First-principles data

Si3B7C3P7 (R3m) was studied in PBE, where its heat of formation equals -0.3 eV/atom. Within r2SCAN+U, ScCr2ZrF12 (P1) is found to have a heat of formation of -3.6 eV/atom. sodium thioarsenite (Pm-3m) was studied in r2SCAN+rVV10, where its heat of formation equals -0.8 eV/atom. Within r2SCAN+rVV10, AgHgTeI (Pmma) is found to have a heat of formation of -0.2 eV/atom.